First-principles data

| Crystal | Space group | Case | Functional | Density of states within about 0.4 eV of the Fermi level [states/eV per atom] |
|---|---|---|---|---|
| beta-Cr2N | P-31m, No. 162 | C_N (site 1 of 2), substituted fraction x = 1/9 | DFT (r2SCAN) | 1.015 |